- CuVOTe (P4/nmm, no. 129): CHGNet 0.3.0 (machine-learned potential) (remark: without LO-TO splitting) maximum zone-center phonon frequency (no LO-TO splitting) 441 1/cm
- LiMn2Te4 (Fd-3m, no. 227): SevenNet-0 (machine-learned potential) (remark: without LO-TO splitting) maximum zone-center phonon frequency (no LO-TO splitting) 323 1/cm
- ZrTiCo2As2 (P-4m2, no. 115): r2SCAN+rVV10 (remark: doubtful) effective mass of electrons 1.93 m_e
- Mo4MnAs (P4/mcc, no. 124): GGA-PBE max. atomic spin moment m_s 0.000 μB